Simulation summary

| Formula | System | Method | Remark | Bader charge of N (with the core hole, counting its charge) [e] |
|---|---|---|---|---|
| Si3N4(0001) (β phase, OH: 6.0 nm⁻², NH: 6.0 nm⁻²) | surface N atom (bonded to 2 Si, and to F of the adsorbate; accepting an H bond from O; 1.4 Å below the adsorbate-free surface's top heavy atom) beside reacted F2 (split into HF (with H from the slab, with no bond to the surface) and F (on N)), at a coverage of 0.67/nm² | r²SCAN on r²SCAN+rVV10 geometries | the surface is metastable, as it has a lower form; other products may be lower; less sure, as electrons probably drifted into a level that the hole pulls down | -0.94 |